Computed values

compound	space group	method	result
La<sub>3</sub>BiO<sub>6</sub>	R-3, no. 148	HSE	calculated band gap 3.87 eV
ErAsTe	Pnma	rev-vdW-DF2	density 8.38 g/cm³; energy above competing phases -73 meV/atom
Cs<sub>4</sub>HfO<sub>4</sub>	P2<sub>1</sub>/c, no. 14	G0W0 from r2SCAN, before the exciton	calculated band gap by G0W0, before the exciton 4.93 eV
(0001)-oriented skutterudite Sn<sub>3</sub>Ir<sub>2</sub>Se<sub>3</sub> surface	-	r²SCAN	ionization potential 5.44 eV